* 4H-SiC, S-on-Si substitution, on the quasi-cubic site of Si, net spin 1 μB at charge -1 and 0 μB at charge -2: DFT-HSE06 (remark: such values missed their lab check) reorganization energy in charge state -1, from the optimized geometry of charge state -2 0.46 eV, Huang–Rhys S of the final charge state -1 after a vertical transition at the geometry of charge state -2 11, effective phonon energy at charge -1, -1/-2 configuration coordinate 38 meV, reorganization energy in charge state -2, from the optimized geometry of charge state -1 0.45 eV, Huang–Rhys S of the final charge state -2 after a vertical transition at the geometry of charge state -1 8.4, effective phonon energy at charge -2, -1/-2 configuration coordinate 47 meV
* β-Si3N4 (#176), Ge-on-N substitution, on the N site with 3 Si neighbours at a mean 1.74 Å, net spin 1 μB at charge 0 and 0 μB at charge -1, in a metastable form at charge 0: HISS (remark: one charge is never the lowest (negative U); it has rearranged away from the named sites; such values missed their lab check) reorganization energy in charge state 0, from the optimized geometry of charge state -1 1.20 eV, reorganization energy in charge state -1, from the optimized geometry of charge state 0 1.35 eV